DFT results

According to rev-vdW-DF2//r²SCAN+rVV10, the reaction NH3(g) → N(surface) + 3/2 H2(g) on initially clean Rh(100) after adsorption of 13.9 N atoms per nm² (cell area 1.15 nm²) (remark: r2SCAN+rVV10 missed its lab check; a rebuilt layer, which a real surface needn't reach; r2SCAN+rVV10's magnetism here may be an artefact) has a mean energy change of the reaction on going from zero to this coverage of 0.99 eV. At the rev-vdW-DF2//r²SCAN+rVV10 level, the reaction O(g) → O(surface) on Ge(100)-(2×1):H (one H per dimer atom) with 18.8 O per nm² adsorbed (cell area 1.28 nm²) (remark: r2SCAN+rVV10 missed its lab check on metals; a rebuilt layer, which a real surface needn't reach) shows a mean energy change of the reaction on going from zero to this coverage of -5.65 eV. According to rev-vdW-DF2//r²SCAN+rVV10, the reaction N(surface) + 3/2 F2(g) → 3 F(surface) + 1/2 N2(g) on GaN(10-10) bearing one F on each top Ga and one H on each top N, with 3.0 × 10¹⁴ N cm⁻² replaced by 3 F each (cell area 0.99 nm²) (remark: not checked against measurements; a rebuilt layer, which a real surface needn't reach) has a mean energy change of the reaction on going from zero to this coverage of -8.54 eV.